SnBi$_2$CaO$_6$ (space group R3) / r2SCAN / bandgap pressure coefficient α$_P$: -3.2 meV/GPa / calculated derivative of the band gap with respect to ln V: 0.24 eV / calculated derivative of the smallest direct gap with respect to ln V: 0.31 eV / inverse volume compressibility: 72.4 GPa
Mo$_4$GdNa$_5$O$_{16}$ (space group I4$_1$/a) / r2SCAN / bandgap pressure coefficient α$_P$: -3.4 meV/GPa / calculated derivative of the band gap with respect to ln V: 0.19 eV / calculated derivative of the smallest direct gap with respect to ln V: 0.19 eV / volume scaling exponent of the magnetic moment: 0.01 / inverse volume compressibility: 55.1 GPa